DFT results

Within r²SCAN+rVV10, the Pb (111)–C-terminated ζ-Fe2N-type W<sub>2</sub>C (110) interface is found to have a work of separation (WoS) of 1.48 J/m2, a work of adhesion (lesser of the work of separation and twice the metal surface energy) of 0.931 J/m2, a Young–Dupré contact angle of 0 ° and an interfacial distance of 2.28 angstrom.
Within r²SCAN+rVV10, the Cd (0001)–Al<sub>2</sub>O<sub>3</sub> (100) (β-gallia type) interface (remark: this method failed a lab check: a work of adhesion's change between two substrates) is found to have a work of separation (WoS) of 0.410 J/m2, a work of adhesion (lesser of the work of separation and twice the metal surface energy) of 0.405 J/m2 and a Young–Dupré contact angle of 96.8 °.
Within r²SCAN+rVV10, CaO (100) deposited on CaGeN<sub>2</sub> (001) is found to have a work of interfacial separation of 0.795 J/m2, a smallest cross-interface atomic separation of 2.36 angstrom and a potential step due to the interface dipole of -1.26 eV.
Within r²SCAN+rVV10, TiB<sub>2</sub> (0001) deposited on ZrNi<sub>3</sub> (0001) is found to have a work of interfacial separation of 5.55 J/m2, a smallest cross-interface atomic separation of 2.14 angstrom and a work function difference (TiB<sub>2</sub> minus ZrNi<sub>3</sub>) of 1.54 eV.
TiO<sub>2</sub> (100) [P4<sub>2</sub>/mnm] deposited on BaZrO<sub>3</sub> (100) was studied in r²SCAN+rVV10, where its work of interfacial separation equals 1.23 J/m2, its smallest cross-interface atomic separation equals 1.78 angstrom and its potential step due to the interface dipole equals 1.50 eV.
Li<sub>2</sub>Te (110) deposited on YPtSb (110) was studied in r²SCAN+rVV10, where its work of interfacial separation equals 1.19 J/m2, its smallest cross-interface atomic separation equals 2.63 angstrom and its potential step due to the interface dipole equals -0.419 eV.
Within r²SCAN+rVV10, hexagonal CdS (10-10) deposited on LiH (100) is found to have a work of interfacial separation of 0.490 J/m2, a smallest cross-interface atomic separation of 1.95 angstrom and a potential step due to the interface dipole of 1.58 eV.
Zn (0001) deposited on Sb<sub>2</sub>Se<sub>3</sub> (100) was studied in r²SCAN+rVV10 (remark: this method failed a lab check: work of separation), where its work of interfacial separation equals 0.346 J/m2.
Bi<sub>2</sub>GeO<sub>5</sub> (100) deposited on SrMnO<sub>3</sub> (100) was studied in r²SCAN+rVV10, where its work of interfacial separation equals 2.47 J/m2, its smallest cross-interface atomic separation equals 1.86 angstrom and its potential step due to the interface dipole equals -0.189 eV.
Within r²SCAN+rVV10, BaHfN<sub>2</sub> (001) deposited on LiF (100) is found to have a work of interfacial separation of 0.560 J/m2, a smallest cross-interface atomic separation of 2.20 angstrom and a potential step due to the interface dipole of -1.32 eV.
Within r²SCAN+rVV10, CaCrO<sub>4</sub> (100) deposited on GaS (0001) is found to have a work of interfacial separation of 0.282 J/m2, a smallest cross-interface atomic separation of 2.98 angstrom and a potential step due to the interface dipole of 0.0548 eV.
Within r²SCAN+rVV10, NdCd (110) deposited on BeTe (110) (remark: this method failed a lab check: work of separation) is found to have a work of interfacial separation of 1.25 J/m2.
Within r²SCAN+rVV10, InN (10-10) deposited on NdN (100) is found to have a work of interfacial separation of 1.52 J/m2, a smallest cross-interface atomic separation of 2.29 angstrom and a potential step due to the interface dipole of 1.40 eV.
Within r²SCAN+rVV10, SrF<sub>2</sub> (110) deposited on Bi<sub>2</sub>S<sub>3</sub> (100) is found to have a work of interfacial separation of 0.352 J/m2, a smallest cross-interface atomic separation of 2.61 angstrom and a potential step due to the interface dipole of -0.766 eV.
FeNi<sub>3</sub> (110) deposited on MgO (100) was studied in r²SCAN+rVV10 (remark: this method failed a lab check: work of separation), where its work of interfacial separation equals 1.02 J/m2.
the Re (0001)–ζ-Fe2N-type W<sub>2</sub>C (111) interface was studied in r²SCAN+rVV10, where its work of separation (WoS) equals 4.14 J/m2, its work of adhesion (lesser of the work of separation and twice the metal surface energy) equals 4.14 J/m2, its Young–Dupré contact angle equals 73.0 ° and its interfacial distance equals 1.68 angstrom.